DFT results

In the lab, TaC (phase not stated) shows a mean surface energy of 1.29 J/m² (1373 K). Calculations on zinc blende tantalum(IV) carbide (110) (d_slab = 5.1 Å) with revPBE (remark: doubtful: it includes the strain energy of another functional's geometry) yield a γ_surf of 2.0 J/m2.
With PBEsol, we obtain for MgZn4CdO6 (Cm) a volumetric mass density of 5.469 g/cm^3, an average nearest-neighbor distance ⟨dNN⟩ of 1.987 angstrom, a cell parameter a of 5.719 angstrom, a length of lattice vector b of 9.911 angstrom, a cell parameter along the c axis of 5.294 angstrom and a conventional unit-cell parameter β of 90.11 degrees.
With r2SCAN, we obtain for hexagonal lanthanum(III) oxide (0001) (d_slab = 6.2 Å) a γ_surf of 0.8 J/m2.
Calculations on a neutral titanium vacancy in δ-TiCu (cell size N_atoms = 32) with PBEsol yield a near-Fermi-level density of states (DOS, window half-width ≈ 0.4 eV) of 1.160 states/eV per atom.